r2SCAN on HSE06 geometries predicts that the Feᵢ defect in α-aluminium oxide (#167) (charge -1, spin 1/2, about C1 symmetry, nucleus: O with 3 Al at 1.82 to 1.89 Å and 1 Fe at 1.86 Å, 1.86 Å from the atom with the most spin) (remark: this charge is never the stable one) has an eQV_zz/h at the ¹⁷O nucleus of 2.54 MHz and an integrated spin magnetization in the atom's Voronoi volume of -0.007 electrons.

BEEF-vdW on rescaled rev-vdW-DF2 geometries predicts that P in place of one Si atom 0.3 Å below the Si-terminated C49-TiSi2(021) surface (axes a < c < b) (remark: the same calculation in rev-vdW-DF2 missed its lab check on pure metals; the real surface would probably be partly covered by its own adatoms) has a substitutional impurity formation energy (μ_P set by gaseous PH₃ minus 3/2 H₂, μ_Si by bulk solid Si) of -1.11 eV and a segregation energy relative to the equivalent site 5.1 Å below the surface (negative if this site is favored) of -0.89 eV.